DFT results

DD-PBE0 on HSE06 geometries gives an O vacancy in ferroelectric orthorhombic HfO2 (-1 charge state, spin-1/2, at the O site with 4 Hf neighbors at an average distance of 2.18 Å, near-C1 symmetry) (remark: the electron may be partly the host's own) a total hafnium spin population of 0.70 electrons and a total oxygen spin population of 0.30 electrons.